DFT results

SiO2-LAU at T = 290 K and p = 3 bar | PBE-D3(BJ) | energy relative to quartz: 11.5 kJ/mol per T